1. hexagonal ordered In0.5Ga0.5S in P63mc, Vac(Ga)^× center, supercell of 32 atoms: rev-vdW-DF2 (remark: doubtful: the moment doesn't fit the electron count, so bands are partly filled on this k-mesh) net spin magnetic moment per cell 0.556 μ_B, largest local spin magnetic moment μ_spin 0.049 μ_B
2. Zr2NiSi2 in C2/m, (010) surface, 5.8 Å film: PET-OMat-S (machine-learned potential) surface energy σ 2.18 J m⁻²
3. trigonal ordered Hf0.8Ti0.2S2 in P-3m1, Nb(Ti) center, 1 out of 4: TM calculated E_gap (HOMO-LUMO) 0.000 eV
4. tetragonal InAl4PSb4(100) surface in I-4, slab thickness = 19.2 Å: PET-OMAD-S (machine-learned potential) surface energy σ 0.89 J m⁻²
5. IrNi5 in Amm2: DFT-PBEsol electronic density of states near the Fermi level (within about 0.2 eV) 1.796 states/eV per atom, spin polarization ratio near the Fermi energy -56.41 %, polycrystalline shear modulus in the Voigt-Reuss-Hill approximation 90.31 GPa, E_Hill 241.3 GPa, largest local spin magnetic moment μ_spin 0.785 μ_B, Poisson's ratio ν_H in the Hill approximation 0.336
6. orthorhombic MgPd6Ag5(010) surface in Cmmm, slab thickness = 18.0 Å: DFT-HSE06 (remark: doubtful: it includes the strain energy of another functional's geometry) surface energy σ 1.09 J m⁻²
7. Ir5RhAl6 in Cmmm: r²SCAN+SOC formation energy -1.04 eV/atom
8. V6CrMo4In in Imm2: DFT-r2SCAN average bond length from Mo to its 8 closest atoms 2.649 Å
9. BaAgAuSnSe4 in C2, neutral Sn vacancy, 32-atom cell: DFT-PBEsol (remark: doubtful: the moment doesn't fit the electron count, so bands are partly filled on this k-mesh) calculated largest eigenvalue gap in the neighborhood of the Fermi level 0.362 eV
10. triclinic CoPd2Sb8 in P-1: DFT-HSE06 (remark: doubtful: it includes the strain energy of another functional's geometry) formation energy -0.14 eV/atom
11. CaSnGeP2 in R3m: r²SCAN+rVV10 absorption edge at α = 10 μm⁻¹ 0.931 eV, optical reflectivity at a wavelength of 589 nm 43.37 %, k at 589 nm 1.616, RI at 193 nm 0.638, k at 193 nm 2.235
12. trigonal ordered Sr0.75Ca0.25Al2 in P3m1, La(Sr) center (next to 12 Al and 4 Sr), 1 out of 9: r²SCAN+rVV10 electronic density of states near the Fermi level (within about 0.4 eV) 0.457 states/eV per atom
13. monoclinic In5GaN6 in P2, H(i)^× center, 24-atom cell, chemical potentials of the pure elements: vdW-DF (remark: doubtful: it includes the strain energy of another functional's geometry) E_f 1.44 eV
14. hexagonal IrAl3 in P63/mmc, Ga(Ir) center, 5.56% Ga-doped: DFT-r2SCAN electronic density of states near the Fermi level (within about 0.4 eV) 0.191 states/eV per atom
15. SeO3 in R-3c: DFT-PBEsol (remark: doubtful) harmonic mean of the directional hole effective masses 0.539 m0
16. monoclinic PdPt9Al6 in Cm, two dopants in close proximity: MACE-MPA-0 (machine-learned potential) pair interaction energy (negative = attractive) 0.003 eV